Simulation summary

the aqueous conversion of [WO(O2)2(H2O)2] (distorted pentagonal bipyramidal, singlet, ligand bound by 4 O) to [WO(O2)2(H2O)] (pentagonal pyramidal, singlet, ligand bound by 4 O), balanced by liquid water; ligand, in any protonation state: peroxide
functional: ωB97M-V/SMD//B3LYP-D4 with no outer waters
remark: not checked against measurements
standard Gibbs energy change at 25 °C: 15.1 kJ/mol

elementary step CH2C(CH2)CO* + * → CH2CCH2* + CO* on Ru(0001)
functional: rev-vdW-DF2
remark: not checked against measurements
reaction energy (each species adsorbed separately): -0.49 eV

the gas-phase dissociative electron attachment e⁻ + SF4Br → SF3Br + F⁻
functional: CCSD(T)//ωB97X-D3(BJ)
remark: not checked against measurements; a species has a lower, rearranged form; the neutral has a lower form
thermochemical threshold energy at 0 K: -1.93 eV

Mg/W co-substituted Pca2₁ ZrO2 (Mg on 3.12% of cation sites, W on 3.12% of cation sites), zero pressure, one Zr30MgWO64 SQS
functional: DFT-LDA
remark: not checked against measurements
mean optical permittivity: 5.54

sinoite (Si2N2O), Mn-for-Si substitution, charge-state-specific ground-state geometry
functional: r2SCAN meta-GGA
remark: the supercell may bias an open shell's anisotropy; not checked against measurements
lowest principal value of the elastic dipole (positive if it expands the crystal) (charge 0): 0.7 eV
middle principal value of the elastic dipole (positive if it expands the crystal) (charge 0): 2.5 eV
highest principal value of the elastic dipole (positive if it expands the crystal) (charge 0): 8.1 eV

SiOCH model surface of methylated a-SiO2 (2.8 Si-CH3/nm², 1.4 OH/nm²), reaction PH2(tBu) → C4H10P* + H* (by P-H scission, with the H going to the surface's O, opening one of the surface's Si-O bonds; PH2(tBu) = (tert-butyl)phosphine), A = 1.45 nm² per cell
functional: r2SCAN+rVV10
remark: not checked against measurements; one patch of a glass that a learned potential made; the slab may have a lower form
reaction energy (from the separated reactants to the adsorbed products): 1.59 eV

ReHfSi (P-62m), r2SCAN-relaxed structure
functional: HSE06 + Boltzmann transport with a constant mean free path
remark: not checked against measurements
transverse orbital magnetoresistance Δρ/ρ (averaged over three axes, with field times mean free path at 100 T nm): 0.76 %
transverse orbital magnetoresistance Δρ/ρ (averaged over three axes, with field times mean free path at 1000 T nm): 30 %
longitudinal orbital magnetoresistance Δρ/ρ (averaged over three axes, with field times mean free path at 100 T nm): 0.47 %
longitudinal orbital magnetoresistance Δρ/ρ (averaged over three axes, with field times mean free path at 1000 T nm): 12 %

a-In–Ga–Zn–O with cation ratio In:Ga:Zn = 1:3:2, O atom (bonded to 1 Ga and 3 Zn; 3.00 Å from the defect) at an O vacancy holding one H (charge +1; as H on metal; the missing O was bonded to 1 In, 1 Ga and 2 Zn; nearest metals Ga at 1.7 Å, Zn at 2.1 Å, Zn at 2.3 Å, In at 2.8 Å and Ga at 3.5 Å)
functional: r2SCAN meta-GGA
remark: not checked against measurements; a learned potential made the glass; without the cell's charged background, about 0.2 eV higher per unit of positive charge; with the core hole its sign may differ
initial-state O 1s binding-energy shift (relative to its element's mean in the defect-free film): 0.68 eV
initial-state O 1s binding-energy shift (relative to the same atom without the defect): 0.09 eV